First-principles data

compound, space group, functional, theoretical bandgap energy [eV]
ordered CuIn0.5Al0.5O2, #164, r²SCAN, 1.0